Simulation summary

SiGa (I-4m2) by DFT-LDA → D(E) averaged from about 0.2 eV below to about 0.2 eV above EF 0.416 states/eV per atom, average Fermi velocity 11.90 10⁵ m/s
antifluorite Li₂Te, uniaxial strain ε = +2.25% along [001] by GGA-PBE (remark: without LO-TO splitting) → highest Γ-point phonon frequency 297 cm-1